Computed values

- Hg-doped GaAs (F-43m, 6.25% of Ga sites substituted, 1.4×10²¹ cm⁻³), without spin-orbit coupling, periodic arrangement of neutral dopant atoms, undoped bulk r2SCAN cell dimensions: DFT-r2SCAN (remark: the same calculation in HSE06 missed its lab check) calculated ΔEg (undoped host, same hole density, jellium background) 0.012 eV, absorption-edge blueshift for the pristine host with as many holes and a uniform compensating background 0.650 eV, hole optical mass in the jellium-doped pure host at equal carrier density 0.439 mₑ, unscreened plasma energy of the undoped host at the same hole concentration with a jellium background 2.08 eV
- cubic SrTiO3 (Pm-3m) with F on 2.08% of the O sites (1.0×10²¹ cm⁻³), periodic array of neutral dopants, at the undoped r2SCAN lattice, no spin-orbit coupling: HSE06 on r²SCAN geometries (remark: this method missed its lab check; forms that distort the whole host were lower) calculated change in Eg on adding as many electrons to the undoped host in jellium 0.056 eV, optical effective mass m*_opt of the dopant-free host with as many extra electrons and a uniform neutralizing background 0.682 mₑ, intraband plasma frequency of the pure host at equal electron doping with a homogeneous neutralizing background 1.46 eV
- GaAlAs2 (P-4m2) with Cd on 3.12% of the Ga sites (3.4×10²⁰ cm⁻³), ordered alloy, periodic array of neutral dopants, at the undoped r2SCAN lattice, no spin-orbit coupling: LAK on r²SCAN geometries (remark: the same calculation in HSE06 missed its lab check) calculated ΔEg (undoped host, same hole density, jellium background) 0.004 eV, absorption-edge blueshift for the pristine host with as many holes and a uniform compensating background 0.156 eV, hole optical mass in the jellium-doped pure host at equal carrier density 0.484 mₑ, unscreened plasma energy of the undoped host at the same hole concentration with a jellium background 0.988 eV
- 2H-WSe2 (space group P63/mmc) doped with 2.0×10²¹ cm⁻³ bromine occupying 6.25% of the selenium sites, layered bulk crystal, periodic neutral dopants, pristine r2SCAN+rVV10 cell, no SOC: TASK on r²SCAN+rVV10 geometries (remark: the same calculation in HSE06 missed its lab check) calculated change in Eg on adding as many electrons to the undoped host in jellium -0.019 eV
- Si-substituted Zn2SnO4 (P4122) (3.12% Zn-site substitution, [Si] = 7.7×10²⁰ cm⁻³), dopants: neutral and periodic, site neighbors: 4 O, lattice: undoped r2SCAN, site symmetry: 2, SOC: off: TASK on r²SCAN geometries (remark: the same calculation in HSE06 missed its lab check; another form is close in energy, and other methods may prefer it) calculated change in Eg on adding as many electrons to the undoped host in jellium -0.054 eV, optical gap widening in a charged cell of the undoped host with as many extra electrons and a uniform positive background 1.244 eV, optical effective mass m*_opt of the dopant-free host with as many extra electrons and a uniform neutralizing background 0.482 mₑ, intraband plasma frequency of the pure host at equal electron doping with a homogeneous neutralizing background 2.10 eV
- InSb:Si (F-43m, N_Si = 2.3×10²⁰ cm⁻³, 1.56% of In sites), non-SOC calculation, ordered array of charge-neutral dopants, undoped r2SCAN+rVV10 cell parameters: TASK on r²SCAN geometries (remark: the same calculation in HSE06 missed its lab check) calculated change in Eg on adding as many electrons to the undoped host in jellium -0.005 eV
- MgZnO2 (Pmc21) with H on 6.25% of the O sites (2.6×10²¹ cm⁻³), ordered alloy, periodic array of neutral dopants, site beside 2 Mg and 2 Zn, at the undoped r2SCAN lattice, site symmetry m, no spin-orbit coupling: DFT-r2SCAN (remark: the same calculation in HSE06 missed its lab check; another form is close in energy, and other methods may prefer it) calculated change in Eg on adding as many electrons to the undoped host in jellium -0.062 eV, optical gap widening in a charged cell of the undoped host with as many extra electrons and a uniform positive background 1.539 eV, optical effective mass m*_opt of the dopant-free host with as many extra electrons and a uniform neutralizing background 0.599 mₑ, intraband plasma frequency of the pure host at equal electron doping with a homogeneous neutralizing background 2.47 eV
- AlSb:C (F-43m, N_C = 2.7×10²⁰ cm⁻³, 1.56% of Sb sites), non-SOC calculation, ordered array of charge-neutral dopants, undoped r2SCAN+rVV10 cell parameters: TASK on r²SCAN geometries (remark: the same calculation in HSE06 missed its lab check) calculated ΔEg (undoped host, same hole density, jellium background) 0.010 eV, hole optical mass in the jellium-doped pure host at equal carrier density 0.395 mₑ, unscreened plasma energy of the undoped host at the same hole concentration with a jellium background 0.967 eV
- Si3Ge (P-4m2) with Ga on 1.56% of the Ge sites (1.9×10²⁰ cm⁻³), ordered alloy, periodic array of neutral dopants, at the undoped r2SCAN lattice, no spin-orbit coupling: DFT-r2SCAN (remark: the same calculation in HSE06 missed its lab check) calculated ΔEg (undoped host, same hole density, jellium background) 0.004 eV, hole optical mass in the jellium-doped pure host at equal carrier density 0.315 mₑ, unscreened plasma energy of the undoped host at the same hole concentration with a jellium background 0.908 eV
- CdTe:I (F-43m, N_I = 2.3×10²⁰ cm⁻³, 1.56% of Te sites), non-SOC calculation, ordered array of charge-neutral dopants, undoped r2SCAN+rVV10 cell parameters: DFT-r2SCAN (remark: the same calculation in HSE06 missed its lab check) calculated change in Eg on adding as many electrons to the undoped host in jellium -0.005 eV, optical gap widening in a charged cell of the undoped host with as many extra electrons and a uniform positive background 0.846 eV, optical effective mass m*_opt of the dopant-free host with as many extra electrons and a uniform neutralizing background 0.275 mₑ, intraband plasma frequency of the pure host at equal electron doping with a homogeneous neutralizing background 1.06 eV
- GaP:C (F-43m, N_C = 3.9×10²⁰ cm⁻³, 1.56% of P sites), without spin-orbit coupling, periodic arrangement of neutral dopant atoms, undoped bulk r2SCAN cell dimensions: LAK on r²SCAN geometries (remark: the same calculation in HSE06 missed its lab check) calculated ΔEg (undoped host, same hole density, jellium background) 0.011 eV, hole optical mass in the jellium-doped pure host at equal carrier density 0.474 mₑ, unscreened plasma energy of the undoped host at the same hole concentration with a jellium background 1.06 eV
- arsenic-doped 2H-MoS2 (P63/mmc) at a doping level of 5.8×10²⁰ atoms/cm³ (1.56% S-site substitution), layered bulk crystal, periodic neutral dopants, pristine r2SCAN+rVV10 cell, no SOC: TASK on r²SCAN+rVV10 geometries (remark: the same calculation in HSE06 missed its lab check; the band edge that is followed isn't the host's outermost in this method) calculated ΔEg (undoped host, same hole density, jellium background) 0.005 eV
- cubic ZnS:Al (F-43m) with Al_Zn on 1.56% of Zn sites, 4.0×10²⁰ cm⁻³, without spin-orbit coupling, periodic arrangement of neutral dopant atoms, undoped bulk r2SCAN cell dimensions: LAK on r²SCAN geometries (remark: the same calculation in HSE06 missed its lab check) calculated change in Eg on adding as many electrons to the undoped host in jellium -0.001 eV, optical gap widening in a charged cell of the undoped host with as many extra electrons and a uniform positive background 0.741 eV, optical effective mass m*_opt of the dopant-free host with as many extra electrons and a uniform neutralizing background 0.375 mₑ, intraband plasma frequency of the pure host at equal electron doping with a homogeneous neutralizing background 1.21 eV
- GaSb:Se (F-43m, N_Se = 5.5×10²⁰ cm⁻³, 3.12% of Sb sites), non-SOC calculation, ordered array of charge-neutral dopants, undoped r2SCAN+rVV10 cell parameters: TASK on r²SCAN geometries (remark: the same calculation in HSE06 missed its lab check) calculated change in Eg on adding as many electrons to the undoped host in jellium -0.003 eV
- Na-doped ZnSe (F-43m, 6.25% of Zn sites substituted, 1.4×10²¹ cm⁻³), without spin-orbit coupling, periodic arrangement of neutral dopant atoms, undoped bulk r2SCAN cell dimensions: LAK on r²SCAN geometries (remark: the same calculation in HSE06 missed its lab check) calculated ΔEg (undoped host, same hole density, jellium background) 0.025 eV, absorption-edge blueshift for the pristine host with as many holes and a uniform compensating background 0.437 eV, hole optical mass in the jellium-doped pure host at equal carrier density 0.747 mₑ, unscreened plasma energy of the undoped host at the same hole concentration with a jellium background 1.59 eV
- MgZnO2 (Pmc2₁) with 3.12% F substitution for O (1.3×10²¹ cm⁻³), ordered alloy, periodic array of neutral dopants, site beside 2 Mg and 2 Zn, at the undoped r2SCAN lattice, site symmetry m, no spin-orbit coupling: LAK on r²SCAN geometries (remark: the same calculation in HSE06 missed its lab check; another form is close in energy, and other methods may prefer it) calculated change in Eg on adding as many electrons to the undoped host in jellium -0.011 eV, optical gap widening in a charged cell of the undoped host with as many extra electrons and a uniform positive background 1.085 eV, optical effective mass m*_opt of the dopant-free host with as many extra electrons and a uniform neutralizing background 0.504 mₑ, intraband plasma frequency of the pure host at equal electron doping with a homogeneous neutralizing background 1.90 eV